Calculated properties

r2SCAN meta-GGA run on Cu-Zn compound Cu₄Zn₃ (I4/mmm) finished: states at the Fermi level per eV per atom of its element (Cu 3d) = 0.081, states at the Fermi level per eV per atom of its element (Zn 3d) = 0.007